Simulation summary

B incorporated in place of trivalent C (bonded to three Si) near the interface between SiO2 and basal-plane 4H-SiC, 1.0 Å into the 4H-SiC from interface 2, the C face, (000-1), of 4H-SiC against SiO2
functional: DFT-HSE06
remark: one site in one model; not checked against measurements
passivation reaction energy (negative if exothermic) exchanging atoms with α-rhombohedral B and graphite (Fermi level at mid-gap of 4H-SiC): 0.97 eV